DFT results

[ωB97M-V//ωB97X-D3(BJ)] gas-phase dissociation Ge(OMe)2⁻ → Ge(OMe) + OCH3⁻ (remark: not checked against measurements): ΔE_diss(0 K) = 2.65 eV
[ωB97M-V//ωB97X-D3(BJ)] gas-phase dissociation Sn(tBu)(NMe2)2⁻ → Sn(NMe2)2⁻ + tBu (remark: not checked against measurements): ΔE_diss(0 K) = 2.17 eV
[ωB97M-V//ωB97X-D3(BJ)] gas-phase dissociation WF5(NHtBu)⁺ → WF4(NHtBu)⁺ + F (remark: not checked against measurements; the ion is at best metastable): ΔE_diss(0 K) = 2.88 eV
[ωB97M-V//ωB97X-D3(BJ)] gas-phase dissociation Ni(dmap)⁻ → Ni + dmap⁻, dmap: 1-dimethylamino-2-propoxo (remark: not checked against measurements; the double hybrid and the other functionals disagree; a ground state's spin is unsure): ΔE_diss(0 K) = 2.21 eV
[ωB97M-V//ωB97X-D3(BJ)] the gas-phase dissociation ZrEtCl⁺ → ZrEt⁺ (rearranged) + Cl (remark: not checked against measurements): ΔE_diss(0 K) = 4.77 eV
[ωB97M-V//ωB97X-D3(BJ)] gas-phase dissociation W(OMe)3⁻ → W(OMe)2 + OCH3⁻ (remark: not checked against measurements; a ground state's spin is unsure): ΔE_diss(0 K) = 2.24 eV
[ωB97M-V//ωB97X-D3(BJ)] the gas-phase dissociation SiOF(OH)⁺ → SiF(OH) + O⁺ (remark: not checked against measurements): ΔE_diss(0 K) = 8.23 eV
[ωB97M-V//ωB97X-D3(BJ)] removal of one neutral hydrogen atom from a free, rearranged FeH2⁺ ion to leave FeH⁺ (remark: not checked against measurements): ΔE_diss(0 K) = 2.73 eV
[ωB97M-V//ωB97X-D3(BJ)] gas-phase dissociation GeEtCl2⁻ → GeEtCl + Cl⁻ (remark: not checked against measurements): ΔE_diss(0 K) = 1.94 eV
[ωB97M-V//ωB97X-D3(BJ)] fragmentation of gaseous AlI2⁺ to AlI⁺ and a neutral I atom (remark: not checked against measurements): ΔE_diss(0 K) = 3.07 eV
[ωB97M-V//ωB97X-D3(BJ)] the gas-phase dissociation AlH3(OMe2)⁺ → AlH2(OMe2)⁺ + H (remark: not checked against measurements): ΔE_diss(0 K) = 0.21 eV
[ωB97M-V//ωB97X-D3(BJ)] gas-phase dissociation AlMeEt⁺ → AlMe⁺ + C2H5 (remark: not checked against measurements): ΔE_diss(0 K) = 3.30 eV